First-principles data

1. spinel Co2SiO4: PBE (remark: doubtful: the average over energy may be far from the value at the Fermi level itself, and can even change the other way) density of states within about 0.4 eV of the Fermi level 0.577 states/eV per atom